Computed values

compound  case  functional  remark  Si 2p XPS chemical shift from the mean binding energy inside the defect-free silicon [eV]  initial-state component of the Si 2p binding-energy shift, referenced to the average peak position inside the pristine silicon [eV]  Si 2p XPS shift, screening part (ref. average peak position inside defect-free silicon) [eV]
SiO₂/Si(001) (model 2)  Si atom (bonded to 1 H at 1.71 Å and 4 Si at 2.33 to 2.51 Å; bonded to the added H; 8.1 Å into the Si from the interface) at interstitial H (charge -1; 9.1 Å into the Si from the interface) in a stack  PBEsol ΔSCF on HSE06 geometries  atoms' shifts narrowly missed their lab check; one small model of the interface; the frozen core made Si's shifts 12% too large in test molecules  -0.43  -0.45  0.02